r2SCAN predicts that the substitutional Si-Ti pair (both on Cu sites) in copper (Cu) (Fm3̄m, #225) (cell with 108 lattice sites, actual separation 4.43 Å, nominal site separation 4.37 Å, 2 mutual host neighbours) has a V_rel(pair) − ΣV_rel(isolated defects) of -0.1 Å³, a maximum displacement d_max of the host atoms of 0.05 Å, a q_Bader(Si) of 0.11 e, a d_min(Si-Cu) of 2.50 Å, an off-center displacement of Si of 0.03 Å and a q_Bader(Ti) of 1.39 e.